| compound | system | theory | remark | ionization rate constant Kiz for Maxwellian electrons at Te = 2 eV [m³/s] | ionization rate constant Kiz for Maxwellian electrons at Te = 3 eV [m³/s] | ionization rate constant Kiz for Maxwellian electrons at Te = 5 eV [m³/s] | ionization rate constant Kiz for Maxwellian electrons at Te = 10 eV [m³/s] |
|---|---|---|---|---|---|---|---|
| gaseous n-C3F7I | name: heptafluoro-1-iodopropane | binary-encounter-Bethe (BEB) theory on Hartree-Fock orbitals with an ωB97M-V threshold | not checked against measurements | 2.8e-16 | 2.2e-15 | 1.4e-14 | 7.7e-14 |